Calculated properties

Formula  System  Theory  Remark  Result
interstitial O in amorphous Ga-Zn oxide (Ga:Zn = 1:5)  charge -2, as an oxide ion, with O bonded to Zn at 1.94 Å, Zn at 1.94 Å, Zn at 2.01 Å, Zn at 2.02 Å  r²SCAN  a learned potential made the glass  harmonic frequency of the defect's highest localized mode with the host clamped 507 cm⁻¹; net Bader charge of that oxygen atom -1.27 e
chlorine interstitial in a-InGaZnO₄  charge -1, as a chloride ion, with Cl bonded to Zn at 2.63 Å, In at 2.69 Å, Zn at 2.81 Å, In at 2.96 Å  r²SCAN  a learned potential made the glass  harmonic frequency of the defect's highest localized mode with the host clamped 233 cm⁻¹; net Bader charge of that chlorine atom -0.72 e
Cl_i defect in amorphous Ga-Zn oxide, cation ratio Ga:Zn = 2:1  charge -1, as a chloride ion, with Cl bonded to Zn at 2.28 Å, Zn at 2.71 Å, Zn at 2.82 Å  r²SCAN  a learned potential made the glass  harmonic frequency of the defect's highest localized mode with the host clamped 274 cm⁻¹; net Bader charge of that chlorine atom -0.67 e
interstitial O in amorphous In-Zn oxide (In:Zn = 5:1)  charge -2, as an oxide ion, with O bonded to In at 2.07 Å, In at 2.18 Å, In at 2.20 Å  r²SCAN  a learned potential made the glass  harmonic frequency of the defect's highest localized mode with the host clamped 519 cm⁻¹; net Bader charge of that oxygen atom -1.29 e